Simulation summary

At the r2SCAN+D4 level, the (11-20) surface of Al2PAs (space group R3m) (3.9 Å film) shows an ionisation energy of 6.09 eV.
At the PBE level, the A-type Lu2O3 (0001) surface (11.5 Å film) shows an ionisation energy of 6.62 eV.
According to r2SCAN+rVV10, the rhombohedral ordered Ga0.4In0.6As (11-20) surface (space group R3m, rhombohedral) (8.4 Å film) has an ionisation energy of 5.20 eV.
At the PBE level, a (11-20) film of AlBN2 (about 7 Å thick (on the ordered crystal's own axes), with Ga for the outermost Al) shows an ionisation energy of 5.12 eV.
According to r2SCAN+D4, the body-centered tetragonal C (101) surface (10.8 Å film, hydrogen-capped) has an ionisation energy of 2.97 eV.
At the PBE level, the trigonal MgZn2O3 (11-20) surface (space group P3m1, trigonal) (9.7 Å film) shows an ionisation energy of 5.61 eV.
According to WC, a two-dimensional (2D) nanosheet of trigonal Si3H (space group P-3m1, trigonal) (1 layer) has an ionisation energy of 4.61 eV.
According to r2SCAN, the trigonal SrGaAl2As (11-20) surface (space group P3m1, trigonal) (8.5 Å film) has an ionisation energy of 3.51 eV.